[hybrid DFT (HSE06)] Nb2IrPdSi2(010) (space group Pmc21, no. 26), 7.3 Å thin film (remark: doubtful: it includes the strain energy of another functional's geometry): surface energy γ = 3.0 J m⁻²
[r²SCAN+D3(BJ)-ATM] ordered Sc0.25In0.5Al0.25N(11-20) (space group R3m, no. 160), 6.3 Å thin film: surface energy γ = 2.2 J m⁻²
[DFT (r2SCAN)] TiTaWRu(110) (space group P4mm, no. 99), 17.7 Å thin film: surface energy γ = 3.0 J m⁻²
[SevenNet-0 (machine-learned potential)] CrFeSi (space group F-43m), (110) surface, 13.1 Å film: surface energy γ = 1.8 J m⁻²
[DFT (r2SCAN)] Ba3Rh(100) (space group Cmcm, no. 63), 10.6 Å thin film: surface energy γ = 0.5 J m⁻²
[DFT (LDA)] HfH2Se2(110) (space group C2/m, no. 12), 13.2 Å thin film (remark: doubtful: it includes the strain energy of another functional's geometry): surface energy γ = 0.4 J m⁻²
[DFT (LDA)] C54 TiSi2 (space group Fddd), (110) surface, 8.2 Å film (remark: doubtful: it includes the strain energy of another functional's geometry): surface energy γ = 2.5 J m⁻²
[SCAN+rVV10] Ca3Ag3AsSb2(10-10) (space group P-62m, no. 189), 19.0 Å thin film: surface energy γ = 1.0 J m⁻²